DFT results

With r²SCAN+rVV10, we obtain for the etch step *Hf + *NH2 + HCl(g) + H2O(g) → *Hf-Cl + H2O(g) + NH3(g) (HCl turning NH2 into NH3, with H2O as the proton's relay) on aminated monoclinic HfO2(001) surface carrying 3.8 μ-NH2 and 3.8 μ-OH groups per nm² (in-plane supercell area: 1.06 nm2) (remark: not checked against measurements; a better way to the gas may need less; the surface is metastable, as it has a lower form) an energy change on desorption of both gaseous products of 1.65 eV.
With RPBE//r²SCAN+rVV10, we obtain for the etch step (*O)SnF3 + HF(g) + H2O(g) → *OH + H2O(g) + SnF4(g) (HF breaking the last Sn-O back bond, with H2O as the proton's relay; once the site has reacted with 2 HF; Sn in place of the reacting Si atom; the site also has a dative bond to *OH) on α-cristobalite SiO2(101) with 4.9 single silanols per nm² (1.63 nm² cell) (remark: not checked against measurements; a better way to the gas may need less; other bonds change too) a ΔE for desorbing both volatile reaction products of 0.29 eV.
With HSE06-D3(BJ)//r²SCAN+rVV10, we obtain for the etch step *Al + *OH + HF(g) + H2O(g) → *Al-F + H2O(g) + H2O(g) (HF turning OH into H2O, with H2O as the proton's relay) on amorphous Al2O3 slab with an areal density of 7.2 OH per nm² (in-plane supercell area: 1.11 nm2) (remark: not checked against measurements; a better way to the gas may need less; one patch of a glass that a learned potential made; the surface is metastable, as it has a lower form) an energy change on desorption of both gaseous products of 0.99 eV.
Calculations on the etch step *Zn + *OH + HF(g) + H2O(g) → *Zn-F + H2O(g) + H2O(g) (HF turning OH into H2O, with H2O as the proton's relay, with its F going to Zn) on amorphous InGaZnO4 slab with an areal density of 6.9 OH per nm² (in-plane supercell area: 1.16 nm2) with rev-vdW-DF2//r²SCAN+rVV10 (remark: not checked against measurements; a better way to the gas may need less; one patch of a glass that a learned potential made; the surface is metastable, as it has a lower form) yield an energy change on desorption of both gaseous products of 2.22 eV.
Calculations on the etch step *Ga + *OH + HF(g) + H2O(g) → *Ga-F + H2O(g) + H2O(g) (HF turning OH into H2O, with H2O as the proton's relay) on GaAs(110), with one OH on each top Ga and one H on each top As (1.35 nm² cell) with RPBE//r²SCAN+rVV10 (remark: not checked against measurements; a better way to the gas may need less; the surface is metastable, as it has a lower form) yield an energy change on desorption of both gaseous products of 0.60 eV.